Computed values

We ran DFT-PBE on monoclinic MgO<sub>3</sub>Zn<sub>2</sub> (Cm, No. 8) and found that its ρ is 4.561 g/cm³, its mean nearest-neighbour (NN) spacing is 1.995 angstrom, its cell parameter a is 17.08 angstrom, its cell parameter along the b axis is 3.298 angstrom, its c is 5.249 angstrom and its angle between the a and c axes of the conventional cell is 90.00 °.